| Crystal | Symmetry | Case | Functional | Remark | Result |
|---|---|---|---|---|---|
| Zr16AsO31 | P1 | (111) surface | DFT-r2SCAN | - | surface formation energy 1.02 J m⁻² |
| Cu₅GaRuV₆O₂₃ | #4 | - | r2SCAN+U+rVV10 | - | net magnetization 0.00 μB/atom |
| KMoO₃ | #63 | - | DFT-r2SCAN | - | volume per atom 12.4 Å³ per atom |
| CaFe2WSb(PO4)6 | P1 | - | r2SCAN+U | - | E_form -2.37 eV/atom |
| LaCo2Al | Pmma | - | DFT-r2SCAN | - | E_form -0.21 eV/atom |
| BaCaSn₂(001) | #11 | - | DFT-r2SCAN | - | surface formation energy 0.35 J m⁻² |
| Mg₆Ni₁₃Rh₃Si₇(101̄1) | #160 | without spin polarization | DFT-r2SCAN | - | surface formation energy 1.78 J m⁻² |
| MoReN | #58 | - | DFT-r2SCAN | - | volume per atom 11.6 Å³ per atom |
| AlSiCN | Pmc21 | - | DFT-r2SCAN | - | volume per atom 10.4 Å³ per atom |
| FeCoAs₄ | #10 | - | DFT-r2SCAN | the magnetic order is undecided | maximum local magnetic moment 0.81 μ_B; saturation magnetic polarisation J_s 0.00 T; magnitude of the spin polarisation P at the Fermi energy 17 %; E(lowest non-FM order) − E(FM) -4 meV per magnetic atom |
| LiCd₂InSe₂S₂ | #26 | - | r2SCAN+rVV10 | - | bulk modulus 44 GPa |
| Y₄ON₃ | #139 | - | DFT-r2SCAN | - | density 5.96 g/cm³; cohesive energy E_c 6.52 eV/atom; DOS at the Fermi level 0.156 per eV per atom |